DFT results

At the DFT (PBE) level, rock-salt NbC (+1.6% (001) biaxial strain, out-of-plane dimension fixed) shows a lowest q = 0 optical phonon frequency ν_opt (minus sign if imaginary) of 466.4 cm-1.